Simulation summary

Crystal	Case	Functional	Remark	Result
gaseous GaF3(NHMe2)	name: (dimethylamine)trifluorogallium	G0W0@ωB97X-D3(BJ)//ωB97X-D3(BJ)	not checked against measurements	E_B of occupied level 14 (numbered from the HOMO, degenerate levels grouped) 26.9 eV; E_B of occupied level 15 (numbered from the HOMO, degenerate levels grouped) 30.6 eV; E_B of occupied level 16 (numbered from the HOMO, degenerate levels grouped) 35.1 eV
gaseous SbMe2(NHtBu)	name: (tert-butylamido)dimethylantimony	G0W0@ωB97X-D3(BJ)//ωB97X-D3(BJ)	not checked against measurements	E_B of occupied level 14 (numbered from the HOMO, degenerate levels grouped) 22.1 eV; E_B of occupied level 15 (numbered from the HOMO, degenerate levels grouped) 22.5 eV; E_B of occupied level 16 (numbered from the HOMO, degenerate levels grouped) 23.9 eV; E_B of occupied level 17 (numbered from the HOMO, degenerate levels grouped) 27.0 eV
gaseous InMe2(OAc)	name: (acetato)dimethylindium	G0W0@ωB97X-D3(BJ)//ωB97X-D3(BJ)	not checked against measurements	E_B of occupied level 14 (numbered from the HOMO, degenerate levels grouped) 23.9 eV; E_B of occupied level 15 (numbered from the HOMO, degenerate levels grouped) 24.1 eV; E_B of occupied level 16 (numbered from the HOMO, degenerate levels grouped) 24.2 eV; E_B of occupied level 17 (numbered from the HOMO, degenerate levels grouped) 24.4 eV; E_B of occupied level 18 (numbered from the HOMO, degenerate levels grouped) 29.9 eV; E_B of occupied level 19 (numbered from the HOMO, degenerate levels grouped) 32.9 eV
gaseous InH2(NEt2)	name: (diethylamido)dihydridoindium	G0W0@ωB97X-D3(BJ)//ωB97X-D3(BJ)	not checked against measurements	E_B of occupied level 14 (numbered from the HOMO, degenerate levels grouped) 22.6 eV; E_B of occupied level 15 (numbered from the HOMO, degenerate levels grouped) 24.2 eV; E_B of occupied level 16 (numbered from the HOMO, degenerate levels grouped) 24.3 eV; E_B of occupied level 17 (numbered from the HOMO, degenerate levels grouped) 27.2 eV
gaseous Te(iPr)2	name: diisopropyltellurium	G0W0@ωB97X-D3(BJ)//ωB97X-D3(BJ)	not checked against measurements	E_B of occupied level 14 (numbered from the HOMO, degenerate levels grouped) 22.4 eV; E_B of occupied level 15 (numbered from the HOMO, degenerate levels grouped) 25.0 eV
gaseous AlCpMe2	name: (cyclopentadienyl)dimethylaluminium	G0W0@ωB97X-D3(BJ)//ωB97X-D3(BJ)	not checked against measurements	E_B of occupied level 14 (numbered from the HOMO, degenerate levels grouped) 27.5 eV